compound & space group & theory & E$_{ads}$ of CH$_{3}$ (HSE06) [eV] \\
\hline
Y$_{2}$NiZn(103) surface & P2$_{1}$/m & the study of adsorption in HSE06 (starting from r2SCAN's structures) & -0.03 \\